First-principles data

formula  symmetry  case  theory  remark  electron effective mass [m₀]  experiment
tetragonal Ruddlesden-Popper Sr3Hf2O7  I4/mmm  +0.8% biaxial strain in the (001) plane  DFT-r2SCAN  -  0.52  -
PbSi4C5  I-4  -  GFN1-xTB (tight binding)  -  0.41  -
matlockite-type SrFCl  P4/nmm  +3% uniaxial strain along [100]  DFT-r2SCAN  -  0.55  -
Rb4PtPdF12  R-3m  -  PW91  -  5.15  -
SrTiO3 (strontium titanate)  P6_3/mmc  biaxial ε∥ = +1.2%, (0001) plane  r2SCAN+D3(BJ)  -  0.69  SrTiO3 (phase not stated): electron mass 5 m_e (1.4e+20 carriers per cm³, 0.3 to 4 K, density-of-states, all ellipsoids, n-type, electronic heat capacity)
carobbiite (potassium fluoride)  -  under 12 GPa  optB88-vdW  -  0.49  -
Cd7SeSTe5  Cm  -  SCAN  -  0.08  -
ordered MoSe1.5Te0.5  Imm2  biaxial ε∥ = +3%, (010) plane  rev-vdW-DF2  -  0.68  -
ordered CdS0.5Se0.5  P3m1  biaxial ε∥ = -1%, (0001) plane  optB88-vdW  doubtful: the differences between the cells may be largely numerical noise or rounding  0.07  -
Mg3Zn3TeS2Se3  P31m  -  DFT-PBE  -  0.14  -
barium scandium niobium oxide Ba2ScNbO6  Pmm2  biaxial ε∥ = +2.4%, (010) plane  DFT-r2SCAN  doubtful  1.19  -
LuNbO4 (lutetium niobate)  P2_1  -  DFT-PBEsol  -  1.76  -